{"compound": "B4P3Sb", "space_group": "Amm2", "system": "uniaxially strained by +1.5% along [100]", "method": "PET-OMat-S (machine-learned potential)", "strain-induced change in total energy [meV atom⁻¹]": 2.416, "uniaxial stress (tension positive) [GPa]": 3.800}
{"compound": "Mg2AgGaTe4", "space_group": "I-42m", "system": "+4.5% uniaxial strain along [001], other dimensions held", "method": "DFT (PBEsol)", "strain-induced change in total energy [meV atom⁻¹]": 10.22, "uniaxial stress (tension positive) [GPa]": 2.269}
{"compound": "Cs2TlVSe4", "space_group": "I-42m", "system": "uniaxial [110] strain of -2.25%, laterally clamped", "method": "MACE-MPA-0+D3(BJ) (machine-learned potential)", "strain-induced change in total energy [meV atom⁻¹]": 1.284, "uniaxial stress (tension positive) [GPa]": -0.554}
{"compound": "roquesite (CuInS2)", "system": "under biaxial strain of -1% in the (100) plane", "method": "PET-MAD-S 1.6 (machine-learned potential)", "strain-induced change in total energy [meV atom⁻¹]": 0.677, "mean biaxial stress (tension positive) [GPa]": -0.568}
{"compound": "Cd2Zn3S3Se2", "space_group": "Imm2", "system": "under biaxial strain of +3% in the (010) plane, other dimensions fixed", "method": "Stillinger-Weber (force field)", "strain-induced change in total energy [meV atom⁻¹]": 19.94, "mean biaxial stress (tension positive) [GPa]": 4.445}
{"compound": "Sr2TaNbO7", "space_group": "Cm", "system": "under biaxial strain of -4.5% in the (001) plane", "method": "SevenNet-l3i5 (machine-learned potential)", "strain-induced change in total energy [meV atom⁻¹]": 20.46, "mean biaxial stress (tension positive) [GPa]": -4.144}
{"compound": "Pb2GeSn", "space_group": "P3m1", "system": "under biaxial strain of -1.6% in the (0001) plane", "method": "HSE03", "remark": "doubtful", "strain-induced change in total energy [meV atom⁻¹]": 4.683}
{"compound": "SO3", "space_group": "P21/c", "system": "under biaxial strain of +2% in the (010) plane", "method": "rVV10", "strain-induced change in total energy [meV atom⁻¹]": 0.953, "mean biaxial stress (tension positive) [GPa]": 0.536}
{"compound": "Cd3ZnSe3Te", "space_group": "Cm", "system": "uniaxially strained by +0.75% along [100]", "method": "Stillinger-Weber (force field)", "strain-induced change in total energy [meV atom⁻¹]": 0.363, "uniaxial stress (tension positive) [GPa]": 0.566}
{"compound": "Sc3NiCu2", "space_group": "Cmmm", "system": "+3% biaxial strain in the (001) plane", "method": "hybrid DFT (HSE06)", "remark": "doubtful", "strain-induced change in total energy [meV atom⁻¹]": 16.41}
{"compound": "CaAg2", "space_group": "Imma", "system": "-3% biaxial strain in the (010) plane", "method": "MACE-MPA-0 (machine-learned potential)", "strain-induced change in total energy [meV atom⁻¹]": 14.36, "mean biaxial stress (tension positive) [GPa]": -3.366}
{"compound": "AlB3N4", "space_group": "Cm", "system": "uniaxially strained by -0.8% along [100]", "method": "GFN1-xTB (tight binding)", "remark": "doubtful: it relaxed to a cell whose proportions differ from the given one's by over 8%", "strain-induced change in total energy [meV atom⁻¹]": 0.136, "uniaxial stress (tension positive) [GPa]": -0.598}
{"compound": "chalcopyrite CdSnSb2", "system": "under biaxial strain of +1.2% in the (100) plane", "method": "r2SCAN+rVV10", "strain-induced change in total energy [meV atom⁻¹]": 1.642, "mean biaxial stress (tension positive) [GPa]": 0.632}
{"compound": "Ge4SnSSe4", "space_group": "R3m", "system": "uniaxially strained by +0.75% along [1-100]", "method": "DFT (PBEsol)", "strain-induced change in total energy [meV atom⁻¹]": 0.292, "uniaxial stress (tension positive) [GPa]": 0.553}
{"compound": "HgTl2PbCl4", "space_group": "C2/m", "system": "under biaxial strain of -2% in the (100) plane", "method": "r2SCAN+SOC", "strain-induced change in total energy [meV atom⁻¹]": 1.943, "mean biaxial stress (tension positive) [GPa]": -0.508}
{"compound": "SrMg2H6", "space_group": "P-31m", "system": "under biaxial strain of -1.5% in the (11-20) plane", "method": "vdW-DF-C09", "strain-induced change in total energy [meV atom⁻¹]": 1.280, "mean biaxial stress (tension positive) [GPa]": -1.068}
{"compound": "B1 BaO", "system": "under biaxial strain of -0.5% in the (001) plane", "method": "DFT (LDA)", "strain-induced change in total energy [meV atom⁻¹]": 0.646, "mean biaxial stress (tension positive) [GPa]": -0.918}
{"compound": "Hf2ZrSSe5", "space_group": "Cm", "system": "under biaxial strain of +2% in the (001) plane", "method": "r2SCAN+D3(BJ)", "strain-induced change in total energy [meV atom⁻¹]": 8.794, "mean biaxial stress (tension positive) [GPa]": 2.737}
{"compound": "Sr3Al2As3P", "space_group": "C2", "system": "-2.4% uniaxial strain along [100]", "method": "BEEF-vdW", "strain-induced change in total energy [meV atom⁻¹]": 3.527, "uniaxial stress (tension positive) [GPa]": -1.683}
{"compound": "W3MoS4O4", "space_group": "Pm", "system": "uniaxially strained by -2% along [100]", "method": "optB88-vdW", "strain-induced change in total energy [meV atom⁻¹]": 5.944, "uniaxial stress (tension positive) [GPa]": -6.431}
{"compound": "ilmenite CdSnO3", "space_group": "R-3", "system": "under biaxial strain of +2.4% in the (10-10) plane, other dimensions fixed", "method": "DFT (r2SCAN)", "strain-induced change in total energy [meV atom⁻¹]": 14.41, "mean biaxial stress (tension positive) [GPa]": 7.002}
{"compound": "MgZnSe2", "space_group": "R-3m", "system": "-3.6% biaxial strain in the (10-10) plane", "method": "SCAN+rVV10", "strain-induced change in total energy [meV atom⁻¹]": 25.05, "mean biaxial stress (tension positive) [GPa]": -6.003}
{"compound": "AgSnGaF6", "space_group": "P3", "system": "under biaxial strain of +1.5% in the (0001) plane", "method": "PBEsol+D3(BJ)", "remark": "doubtful: this method may have relaxed the cell to another structure than the given one", "strain-induced change in total energy [meV atom⁻¹]": 1.675, "mean biaxial stress (tension positive) [GPa]": 1.340}
{"compound": "2H-WSe2", "system": "+1.8% shear deformation between [11-20] and [0001]", "method": "rev-vdW-DF2", "strain-induced change in total energy [meV atom⁻¹]": 0.345, "tangential stress [GPa]": 0.298}
{"compound": "Al3AsSb2", "space_group": "I-4m2", "system": "under biaxial strain of -3.6% in the (001) plane", "method": "TPSS", "strain-induced change in total energy [meV atom⁻¹]": 21.30, "mean biaxial stress (tension positive) [GPa]": -3.560}
{"compound": "Cs2ZrCl6", "space_group": "P-3m1", "system": "uniaxially strained by +1.5% along [1-100]", "method": "DFT (r2SCAN)", "strain-induced change in total energy [meV atom⁻¹]": 0.536, "uniaxial stress (tension positive) [GPa]": 0.358}
{"compound": "hcp Co", "space_group": "P63/mmc", "system": "uniaxially strained by +1% along [1-100]", "method": "PET-OMat-S (machine-learned potential)", "strain-induced change in total energy [meV atom⁻¹]": 0.804, "uniaxial stress (tension positive) [GPa]": 2.368}
{"compound": "cubic CaF2", "system": "uniaxially strained by -1.5% along [111]", "method": "DFT (LDA)", "strain-induced change in total energy [meV atom⁻¹]": 0.964, "uniaxial stress (tension positive) [GPa]": -1.619}
{"compound": "Pb2Sn2SSe3", "space_group": "Pmm2", "system": "uniaxially strained by +0.75% along [010]", "method": "DFT (PBEsol)", "strain-induced change in total energy [meV atom⁻¹]": 0.641, "uniaxial stress (tension positive) [GPa]": 1.014}
{"compound": "Al4P3As", "space_group": "P-4m2", "system": "+1% biaxial strain in the (001) plane", "method": "GFN1-xTB (tight binding)", "strain-induced change in total energy [meV atom⁻¹]": 1.282, "mean biaxial stress (tension positive) [GPa]": 0.938}
{"compound": "MgRuO4", "space_group": "Pnc2", "system": "under biaxial strain of -0.8% in the (001) plane", "method": "hybrid DFT (HSE06)", "strain-induced change in total energy [meV atom⁻¹]": 0.985, "mean biaxial stress (tension positive) [GPa]": -1.864}
{"compound": "BaCu2GeSe4", "space_group": "I222", "system": "+0.75% biaxial strain in the (001) plane", "method": "DFT (LDA)", "strain-induced change in total energy [meV atom⁻¹]": 0.646, "mean biaxial stress (tension positive) [GPa]": 0.604}